* amorphous-phase InGaZnO4, In atom (neighbours O at 2.05, 2.05, 2.06, 2.18 and 2.34 Å; nearest metal Ga at 3.10 Å; 2.48 Å from the defect) at an O vacancy holding one H (charge 0; as H on metal; the missing O was bonded to 2 In and 1 Ga; nearest metals Ga at 2.1 Å, Ga at 2.3 Å, In at 2.5 Å, In at 2.7 Å and In at 3.4 Å): LAK on r²SCAN geometries (remark: not checked against measurements; a learned potential made the glass; it may ionize in a larger cell; the isotropic part lacks core polarization; this form is never the stable one in HSE06) A_iso(¹¹⁵In) 97.0 MHz, ¹¹⁵In A-tensor principal value (smallest by absolute value) 94.0 MHz, principal value of A(¹¹⁵In) with the second-largest magnitude 94.0 MHz, ¹¹⁵In HFCC (largest-magnitude principal component) 102 MHz